Simulation summary

Vanadium at the carbon position in 3C-SiC (space group F-43m) (charge +1, 2 unpaired electrons, V relaxed off the site, like an interstitial beside a vacancy, no free-carrier scattering, 1e20 defects/cm³) was studied in PBEsol (partly with r2SCAN force constants) + T-matrix and Boltzmann transport (remark: the same calculation in r2SCAN missed its lab check on dopants that give free carriers; leaves out scattering by the defect's spin or reorientation; sensitive to a small gap between the defect's levels), where its mean phonon-defect scattering rate τ⁻¹ at 2 THz from the mass perturbation V_M alone equals 0.16 ns⁻¹, its mean phonon-defect scattering rate τ⁻¹ at 3 THz from the mass perturbation V_M alone equals 0.99 ns⁻¹, its mean phonon-defect scattering rate τ⁻¹ at 4 THz from the mass perturbation V_M alone equals 4.2 ns⁻¹, its mean phonon-defect scattering rate τ⁻¹ at 6 THz from the mass perturbation V_M alone equals 55 ns⁻¹, its mean phonon-defect scattering rate τ⁻¹ at 8 THz from the mass perturbation V_M alone equals 89 ns⁻¹ and its mean phonon-defect scattering rate τ⁻¹ at 12 THz from the mass perturbation V_M alone equals 42 ns⁻¹.